Calculated properties

Compound, System, Method, Remark, "O 1s binding energy shift without final-state effects, relative to the O average in the defect-free film [eV]", "O 1s binding energy shift without final-state effects, relative to the same atom in the absence of the defect [eV]"
low-density a-InGaZnO₄ (ρ = 4.75 g/cm³), "O atom (bonded to 3 In; 3.08 Å from the defect) at interstitial H (charge +1; as a hydroxyl; nearest metals Ga at 2.5 Å, In at 2.8 Å, In at 2.9 Å, In at 3.0 Å and In at 3.0 Å)", r2SCAN meta-GGA, "not checked against measurements; a learned potential made the glass; includes a lasting rearrangement of the glass; without the cell's charged background, about 0.2 eV higher per unit of positive charge; with the core hole its sign may differ", -0.06, 0.53